Calculations on europous oxide (Fm-3m, #225) with r²SCAN yield a site magnetic moment (max.) of 6.65 μ_B, a μ_0M of 2.53 T, an abs(P(E_F)) of 84 % and a FM stabilisation energy against the most favourable competing order of 22 meV per magnetic atom. Experiment gives EuO (Fm-3m) an ordered moment of 6.9 μB (rock salt, for Eu) and a saturation magnetisation of 2.4 T (0 K).
With r²SCAN, we obtain for LiMnPO4 (Pnma) a site magnetic moment (max.) of 4.20 μ_B, a μ_0M of 0.00 T and a FM stabilisation energy against the most favourable competing order of -21 meV per magnetic atom. Measurements on LiMnPO4 (Pnma) find an ordered moment of 5.2 μB (olivine, for Mn, neutron diffraction).
With r²SCAN, we obtain for cubic SrMoO3 (Pm-3m) a site magnetic moment (max.) of 0.78 μ_B, a μ_0M of 0.00 T and an abs(P(E_F)) of 0.0 %.
Calculations on Mo4Na3O12Sr (Im-3m, #229) with r²SCAN yield a site magnetic moment (max.) of 0.10 μ_B, a μ_0M of 0.04 T and an abs(P(E_F)) of 1 %.